Calculated properties

When InCaSiH [P3m1, #156] is calculated with HISS, the calculated band gap is 1.03 eV.

We ran DFT-LDA on YZnSi [I41md] (on the lattice of LaZnSi) and found that its calculated band gap is 0.00 eV.

We ran HISS on HfLu2MgO6 [R-3, #148] (cell parameters taken from MgLa2HfO6) and found that its calculated band gap is 6.17 eV.

Experimentally, unstrained ZnO (P63mc) has a band gap of 3.2 eV (bulk). When zinc(II) oxide (ZnO) [R3m, #160] (under uniaxial strain of +1.5% in the [0001] direction) is calculated with HSE06 hybrid DFT, the calculated band gap is 2.41 eV.